Calculations on a Va(O) center in Hg₂SrO₂Cl₂ [P2₁/c, no. 14] (site 4e at 0.15 0.68 0.73, in equilibrium with the phases into which the crystal would decompose) with r²SCAN with HSE06 band edges (remark: further charges may be stable) yield an E_form at the VBM (q = +2) of -1.95 eV, an E_form at the VBM (q = +1) of -0.16 eV and an E_form at the VBM (q = 0) of 0.70 eV.